Simulation summary

compound	symmetry	case	method	remark	result
single interstitial Hf atom in a-TiSi	-	relaxed from the largest voids, mean over sites	DFT (r2SCAN)	a learned potential made the glass	Bader charge of Hf (at rest) 1.12 e; Bader volume of Hf (at rest) 15.3 Å³; magnetic moment of Hf (at rest) 0 μB; distance from Hf to its nearest atom (at rest) 2.63 Å
clean m-HfO<sub>2</sub>(001)	-	surface Hf atom (bonded to 6 O, and to F of the adsorbate; 1.2 Å below the adsorbate-free surface's top heavy atom) beside intact adsorbed BF3, coverage 0.95 per nm²	r²SCAN on r²SCAN+rVV10 geometries	the surface is metastable, as it has a lower form; partly dissociated, with a bond stretched by over 18%; at best metastable, as a reacted form is lower; a bond of the surface opens	Bader charge of Hf (ground state) 2.64 e; Bader charge of Hf (with the core hole, counting its charge) 2.79 e
Ir	Fm-3m	cleavage through a sheet of Hf on Ir sites in the (111) plane, 3.91 Hf per nm² or 1 per 4 primitive cells of the plane, neutral cell, cut between atomic planes 2.22 Å apart, with Hf on the relaxed surface after cleaving	DFT (r2SCAN)	-	Bader charge of Hf 1.80 e; shortest Hf-Ir distance 2.73 Å; height of Hf above the outermost host atom 0.26 Å